DFT results

Compound  Symmetry  System  Functional  Result
SrPt2ZnIn  No. 119  substitutional Cu on the Zn site, 1 in 5  WC  density of electronic states g(E) within roughly 0.4 eV on either side of the Fermi level 0.424 states/eV per atom
hilgardite-1A (Ca2H2B5O10Cl)  P1  neutral O vacancy (site 5 of 10), 40-atom cell, from the pure elements  DFT (r2SCAN)  formation energy E_f 6.4 eV